Calculated properties

[GGA-PBEsol] 4H-SiC in P63mc, interstitial Cr, 4H polytype, charge +1, 1 unpaired electron: Cr-C bond length (3 nearest C atoms) = 2.12 Å, Cr–C stretching force constant for the 3 nearest C neighbors = 8.5 eV/Å², Cr-Si bond length (3 nearest Si atoms) = 2.13 Å, Cr–Si stretching force constant for the 3 nearest Si neighbors = 13.9 eV/Å², d(Cr–C) for the 4th–6th nearest C atoms = 2.26 Å, Cr–C stretching force constant for the 4th to 6th nearest C atoms = 3.7 eV/Å²